DFT results

Q: What does r2SCAN give for RhPd3Sb2 (C2/m)?
A: The bare intraband plasma frequency ħω_p is 3.89 eV, the lowest bare plasma energy over all polarisations is 3.30 eV, the lowest plasmon excitation energy is 14.02 eV, the plasmonic quality factor −ε1/ε2 at 633 nm is 0.15, the fraction of incident sunlight absorbed by an opaque specimen is 39 % and the visible light transmittance of a 10 nm film is 18 %.